Calculated properties

Formula, Space group, Case, Functional, Remark, Result
Y adatom defect in free-standing monolayer InSe, -, -, r2SCAN+rVV10 + spin-orbit coupling, such values missed their lab check, (2+/+) double donor level above the valence band -0.09 eV; (2+/+) double donor level below the conduction band 2.14 eV; ε(+2/+1) − E_vac -6.33 eV
beta-Si₃N₄, -, "N_Si defect, charge -1, C1 symmetry, atom: the defect's N, with 2 N as neighbours", r²SCAN, "the defect has a further local mode, which wasn't calculated", largest principal self-force constant with all other atoms frozen 39.6 eV/Å²; second-largest eigenvalue of the single-atom Hessian (all other atoms frozen) 31.4 eV/Å²; smallest eigenvalue of the on-site force-constant matrix with all other atoms held fixed 11.2 eV/Å²
amorphous oxide with a metal composition of In:Ga:Zn = 5:1:6, -, "In atom (neighbours O at 2.09, 2.15, 2.15, 2.16 and 2.24 Å; nearest metal Zn at 2.99 Å; 5.34 Å from the defect) at an O vacancy (charge +1; the missing O was bonded to 3 In and 1 Zn; nearest metals Zn at 1.8 Å, In at 2.3 Å, In at 2.5 Å, In at 2.8 Å and In at 2.9 Å)", HSE06 on r2SCAN geometries, a learned potential made the glass; it may ionize in a larger cell; this form is never the stable one in HSE06, s contribution to the local spin moment in the PAW sphere 0.004 electrons; l = 1 projected spin population in the atom's PAW augmentation sphere 0.002 electrons; d-orbital spin population in the atom's PAW sphere 0.001 electrons
Ge, -, "Sb_Ge-V_Ge pair, net spin moment: 2 μB for charge -1, 1 μB for charge -2", DD-r2SCAN, the spin is unsure; depends on the cell's size; such values missed their lab check, emission linewidth at 0 K for electron capture by the -1 charge state 0.06 eV; photoluminescence linewidth at 0 K for recombination of a valence-band hole with the defect in charge state -2 0.04 eV
isolated Sc⁰–Cu⁰ atom pair, -, "energies in the center-of-mass system, collision at zero impact parameter, lowest state found", scalar-relativistic Hartree-Fock, not checked against measurements, minimum approach distance at an energy of 1 eV 2.176 Å; minimum approach distance at an energy of 3 eV 1.889 Å; minimum approach distance at an energy of 10 eV 1.512 Å; minimum approach distance at an energy of 30 eV 1.215 Å; minimum approach distance at an energy of 100 eV 0.937 Å; minimum approach distance at an energy of 300 eV 0.709 Å
added In atom in a-SiN:H (H content 20 at.%), -, "charge state q = +1, electron chemical potential at midgap, average over the cells' most stable sites", DD-PBE0 on r2SCAN geometries, not checked against measurements; the glass is a bond-switching model; the guest binds to a flaw of the glass in some cells, incorporation energy relative to an isolated In atom -0.99 eV
the reaction NH2NH* → NH2N* + H* on Ru(10-15), -, -, optB88-vdW//rev-vdW-DF2, not checked against measurements, ΔE_r (each adsorbed species calculated separately) -0.12 eV
gas-phase dissociative electron attachment e⁻ + TiCpF → TiF⁻ + Cp, -, -, B2GP-PLYP-D3(BJ)//ωB97X-D3(BJ), not checked against measurements, "E_th (thermochemical, 0 K) 3.62 eV"
La₃Ta₂N₆, I4/mmm, at the r2SCAN equilibrium geometry, r2SCAN + spin-orbit coupling, -, average Fermi velocity 5.86 ×10⁵ m/s
polar orthorhombic (Pca21) HfO2 with Ca on 3.12% of the cation sites and compensating vacancies on 1.56% of the O sites, -, "stress-free, one quasi-random Hf31CaO63 cell, uniform polarization reversal with the polar and spacer layers swapping roles", r2SCAN+rVV10, this method missed its lab check; another path to the same state is lower; real films switch at far lower fields, "intrinsic E_c from the steepest slope of the path (forward) 18.0 MV/cm; intrinsic coercive field for backward switching, from the steepest slope of the energy path 16.2 MV/cm"
NiSi, Pnma, "Co migration by the vacancy mechanism, on Ni's site, paired with a vacancy of Ni, axes b < a < c", optB86b-vdW on r2SCAN geometries, not checked against measurements; activation energies built on it missed their lab check, "migration energy along [010] 2.56 eV; E_m (3D), upper bound 2.90 eV; highest saddle-point energy for solute jumps, relative to the most stable solute–vacancy pair 2.56 eV"
bare Mo(110), -, "surface Mo atom (bonded to H and 10 Mo, and to C and Ga of the adsorbate; 0.2 Å above the adsorbate-free surface's top heavy atom) beside reacted GaEt3 (split into C4H10Ga (on Mo) and C2H5 (on Mo)), coverage 0.89 per nm²", r2SCAN on r2SCAN+rVV10 geometries, other products may be lower, "ground-state Bader charge of Mo 0.24 e; final-state Bader charge of Mo, including the core-hole charge -0.20 e"
"Si–O bond scission in Si(CH₃)(OH)₂-OSi(OH)₃, a molecular model of low-k organosilicate glass, via acidic hydrolysis with H₃O⁺ in water", -, "extra explicit waters: 3, etchant: 1 M, mechanism: direct (no adduct), path: alternative to the lowest found", r2SCAN-D4/SMD//B3LYP-D4, "this method missed its lab check; probably too high, as the hydronium must stay beside the bond", Δ‡G at 25 °C (greatest increase from the reactants or any preceding local minimum) 92.4 kJ/mol
bare Si(100) p(2×2) surface with tilted dimers, -, "surface Si atom (bonded to 3 Si, and to O of the adsorbate; 0.4 Å below the adsorbate-free surface's top heavy atom) beside reacted Mo(CO)6 (split into C5MoO5 (on Si) and CO (on Si)), coverage 0.85 × 10¹⁴ cm⁻²", r2SCAN+rVV10, other products may be lower, smallest bond length d(Si–Si) 2.36 Å; longest Si–Si bond 2.42 Å; silicon–oxygen bond distance to the adsorbate 1.91 Å
"the aqueous conversion of [Ce(HO2)2(OH)(H2O)4] (roughly square antiprismatic, doublet, ligand bound by 2 O and 1 OH, protonated at O and coordinated O) to [Ce(HO2)2(OH)(H2O)] (trigonal prismatic, doublet, ligand bound by 2 O and 2 OH, protonated at coordinated O ×2)", -, "balanced by liquid water; ligand, in any protonation state: peroxide", PBE0-D3(BJ)/SMD//B3LYP-D4 with no outer waters, not checked against measurements, standard ΔG at 25 °C -22.9 kJ/mol
gaseous Ti(MeCp)I3, -, -, PBE0-D3(BJ), -, "shortest Ti-C bond length (center to ligand) 2.324 Å; longest Ti-C bond length, centre to ligand 2.352 Å; d(Ti-I), centre to ligand 2.589 Å; IAO net atomic charge on the central titanium atom 0.97 e; atoms-in-molecules (AIM) charge of the central Ti atom 1.74 e"
gaseous SeMe2, -, name: dimethylselenium, ωB97X-D3(BJ), -, center–ligand internuclear distance R(Se–C) 1.938 Å; θ(C–Se–C) 97 °
the gas-phase dissociative ionization e⁻ + SiH2BrI → SiH2Br⁺ + I + 2 e⁻, -, -, PBE0-D3(BJ)//ωB97X-D3(BJ), not checked against measurements, "E_th (thermochemical, 0 K) 10.98 eV"
gas-phase reaction Ru(CO)5 → Ru(CO)4 + CO, -, -, a collision-limit estimate on ωB97M-V//PBE0-D3(BJ), not checked against measurements, upper limit of log10 k∞ (k∞ in s⁻¹) at 200 °C 4.5; upper limit of log10 k∞ (k∞ in s⁻¹) at 300 °C 6.9; upper limit of log10 k∞ (k∞ in s⁻¹) at 400 °C 8.6
AlN(0001) with a mixed 3:1 OH:H₂O termination covering all outermost Al atoms, -, "etch step *Al + *OH + HBr(g) → *Al-Br + H2O(g) (HBr turning OH into H2O), 1.00 nm² surface cell", r2SCAN+rVV10, "other bonds change too; the polar slab has an unscreened field; the surface is metastable, as it has a lower form", Al-Br distance in the product between the atoms that were meant to bond 3.90 Å
amorphous Ta₂O₅ with 4.7×10¹⁴ OH/cm², -, "reaction [C2H5O]* + Ru(tmm)(CO)3 → [C2H5O]Ru(tmm)(CO)2* + CO (Ru(tmm)(CO)3 = tricarbonyl(trimethylenemethane)ruthenium) at a full inhibitor layer of ethanol (bound by EtOH + OH* → C2H5O* + H2O; 4.7 per nm²), 1.27 nm² supercell", ωB97M-V//r2SCAN+rVV10, "not checked against measurements; from a constrained structure, not a true saddle; one patch of a glass that a learned potential made; the slab has a lower form; the true top may be higher", energy of the transition state with respect to the separated reactants 1.51 eV; E_a from the adsorbed state 2.09 eV
the gas-phase reaction Al(CH3CH(CH2)CH3)2(hfac) → AlH(CH3CH(CH2)CH3)(hfac) + CH3C(CH2)CH3, -, hfac: hexafluoroacetylacetonate, ωB97M(2)//PBE0-D3(BJ), the same calculation in ωB97M-V missed its lab check on main-group barriers, enthalpy of activation at 298 K for a single step 190.8 kJ/mol
chlorine incorporated in place of oxygen in the amorphous InGaZnO₄ network, -, "oxygen site, original nearest neighbors: Ga 1.83 Å, In 2.11 Å, In 2.18 Å, In 2.27 Å", r²SCAN, "a learned potential made the glass; not checked against measurements; one site in one model; the ion has left its site, so it's more like an interstitial near a neutral vacancy; includes a lasting rearrangement of the glass; a lower form of another sort isn't counted", (+/-) transition level below the conduction band 0.05 eV
"water molecule taken up intact or as two OH groups by an amorphous oxide of indium, gallium and zinc in the atomic ratio 2:1:3", -, mean of void-adjacent sites, HSE06, "a learned potential made the glass; not checked against measurements, and a related check on crystals missed", energy difference ΔE (two hydroxyls minus intact molecule) -0.85 eV